Simulation summary

r2SCAN+rVV10 run on strontium manganese sulfide (Sr₅MnS₆) (space group C2/m, #12) finished: me* = 0.53 m0
r2SCAN+U run on radium cobalt tantalum oxide (Ra₃CoTa₂O₉) (space group P-3m1, #164) finished: me* = 1.70 m0
r2SCAN+rVV10 run on HgAsS₂ (space group C2, #5) finished: me* = 0.59 m0
r2SCAN+U run on NiAlTeO6 (space group P42nm) finished: me* = 3.80 m0